The (001) facet of B33 ZrNi (6.0 Å film) was studied in GGA-PBE, where its work function equals 3.81 eV.